Simulation summary

Compound, Symmetry, Case, Theory, Remark, Result
rhombohedral Ga1 In1 Se1 Te1, "R3m, no. 160", "two-dimensional structure, 2 ML", PBE+D3(BJ), -, average nearest-neighbour interatomic distance 2.635 angstrom; thickness excluding van der Waals radii 13.61 angstrom; average layer spacing d_avg 8.380 angstrom
Co₂Pd intermetallic, -, "(001) slab, slab thickness ca. 12 Å, Miller indices {110} in the underlying cubic lattice, Ni substitution at the outermost Co positions", GGA-PBEsol, -, average nearest-neighbour interatomic distance 2.484 angstrom; thickness excluding van der Waals radii 10.29 angstrom; substituent–host nearest-neighbor distance in the film 2.481 angstrom
monoclinic TaMoSe₄ (tantalum molybdenum selenide), "Cm, no. 8", "two-dimensional structure, 2 ML", PBE+D3(BJ), -, average nearest-neighbour interatomic distance 2.554 angstrom; thickness excluding van der Waals radii 9.609 angstrom; average layer spacing d_avg 6.240 angstrom
trigonal Cd4 S3 Se1 (112̄0), "P3m1, no. 156", 8.5 Å thin film, GGA-PBE, -, average nearest-neighbour interatomic distance 2.521 angstrom; slab thickness between the outermost nuclei 7.052 angstrom; smallest interatomic separation 2.469 angstrom
trigonal As1 Ga1 In1 Sb1 (112̄0), "P3m1, no. 156", 6.4 Å thin film, GGA-PBEsol, -, average nearest-neighbour interatomic distance 2.563 angstrom; slab thickness between the outermost nuclei 5.116 angstrom; smallest interatomic separation 2.455 angstrom
Sn2TeS2Se, Cm, "sheet, 1 layer", PBE+D3(BJ), -, average nearest-neighbour interatomic distance 2.666 angstrom; thickness excluding van der Waals radii 3.470 angstrom; a 3.769 angstrom; unit-cell parameter b 6.597 angstrom
clausthalite (lead selenide), -, "(001) surface, 6.2 Å thin film", r2SCAN meta-GGA, -, average nearest-neighbour interatomic distance 2.796 angstrom; slab thickness between the outermost nuclei 2.825 angstrom; smallest interatomic separation 2.796 angstrom
monoclinic Ba₂SrSi₆ (barium strontium silicide), "C2/m, no. 12", "(010) surface, 8.0 Å thin film", GGA-PBEsol, -, average nearest-neighbour interatomic distance 2.697 angstrom; slab thickness between the outermost nuclei 6.734 angstrom; smallest interatomic separation 2.347 angstrom
delta1-molybdenum mononitride (112̄0), -, 4.3 Å thin film, r2SCAN meta-GGA, -, average nearest-neighbour interatomic distance 2.088 angstrom; slab thickness between the outermost nuclei 2.707 angstrom; smallest interatomic separation 2.061 angstrom
monoclinic C1 Ge1 Si2 (010), "Cm, no. 8", 8.5 Å thin film, GGA-PBEsol, -, average nearest-neighbour interatomic distance 1.994 angstrom; slab thickness between the outermost nuclei 8.235 angstrom; smallest interatomic separation 1.786 angstrom
orthorhombic Ga2 In1 P1 Sb2 (010), "Imm2, no. 44", 8.6 Å thin film, GGA-PBEsol, -, average nearest-neighbour interatomic distance 2.555 angstrom; slab thickness between the outermost nuclei 7.193 angstrom; smallest interatomic separation 2.438 angstrom
rock-salt SnAs, Fm-3m, "(110) surface, 12.1 Å film", GGA-PBEsol, -, average nearest-neighbour interatomic distance 2.750 angstrom; slab thickness between the outermost nuclei 10.08 angstrom; smallest interatomic separation 2.731 angstrom
orthorhombic RuCo₃Ni₂ intermetallic, "Pmmm, no. 47", "(110) surface, 8.1 Å thin film", GGA-PBEsol, -, average nearest-neighbour interatomic distance 2.415 angstrom; slab thickness between the outermost nuclei 6.114 angstrom; smallest interatomic separation 2.371 angstrom
monoclinic Hf₂Ta₃ intermetallic, "C2/m, no. 12", "(001) surface, 8.7 Å thin film", DFT-LDA, -, average nearest-neighbour interatomic distance 2.744 angstrom; slab thickness between the outermost nuclei 7.187 angstrom; smallest interatomic separation 2.637 angstrom
cubic MgLiBi intermetallic, "F4̄3m, no. 216", -, GGA-PBE, doubtful: the cell's symmetry or starting geometry may have kept it from a lower structure, average nearest-neighbour interatomic distance 2.839 angstrom; smallest interatomic separation 2.839 angstrom
wurtzite gallium antimonide (101̄0), "P6₃mc, no. 186", 15.2 Å thin film, GGA-PBE, -, average nearest-neighbour interatomic distance 2.664 angstrom; slab thickness between the outermost nuclei 13.22 angstrom; smallest interatomic separation 2.605 angstrom
LaIr2As2, P4/nmm, "(100) surface, 4.3 Å film", GGA-PBE, -, average nearest-neighbour interatomic distance 2.550 angstrom; slab thickness between the outermost nuclei 2.829 angstrom; smallest interatomic separation 2.474 angstrom
RhCo, R-3m, "(11-20) surface, 7.8 Å film", GGA-PBEsol, -, average nearest-neighbour interatomic distance 2.449 angstrom; slab thickness between the outermost nuclei 6.413 angstrom; smallest interatomic separation 2.371 angstrom
InBAs2, P3m1, "(11-20) surface, 3.8 Å film", GGA-PBEsol, -, average nearest-neighbour interatomic distance 2.144 angstrom; slab thickness between the outermost nuclei 2.813 angstrom; smallest interatomic separation 1.992 angstrom
orthorhombic zinc silicon nitride (100), -, 7.9 Å thin film, GGA-PBE, -, average nearest-neighbour interatomic distance 1.757 angstrom; slab thickness between the outermost nuclei 6.420 angstrom; smallest interatomic separation 1.651 angstrom
Ag2CuAl2, Immm, "(010) surface, 3.9 Å film", GGA-PBE, -, average nearest-neighbour interatomic distance 2.614 angstrom; slab thickness between the outermost nuclei 2.325 angstrom; smallest interatomic separation 2.546 angstrom
orthorhombic Lu₂InAl₂As (lutetium indium aluminum arsenide), "Amm2, no. 38", "(010) surface, 6.3 Å thin film", GGA-PBE, -, average nearest-neighbour interatomic distance 2.832 angstrom; slab thickness between the outermost nuclei 6.353 angstrom; smallest interatomic separation 2.703 angstrom
TaNbN2, P-6m2, "(11-20) surface, 8.9 Å film", GGA-PBEsol, -, average nearest-neighbour interatomic distance 2.102 angstrom; slab thickness between the outermost nuclei 7.341 angstrom; smallest interatomic separation 2.003 angstrom
beta-zirconium nitride chloride, -, "two-dimensional structure, 2 ML", r²SCAN+D3(BJ), -, average nearest-neighbour interatomic distance 2.337 angstrom; thickness excluding van der Waals radii 15.45 angstrom; average layer spacing d_avg 9.221 angstrom